DFT results

Within RPBE on r2SCAN geometries, Si diffusing by the vacancy mechanism in PtAl2 in Fm-3m, no. 225 (substituting for Al, as a complex with a vacant Al site) (remark: not checked against measurements; activation energies built on it missed their lab check) is found to have an E_m (3D) of 1.33 eV and a highest saddle-point energy for solute jumps, relative to the most stable solute–vacancy pair of 1.33 eV.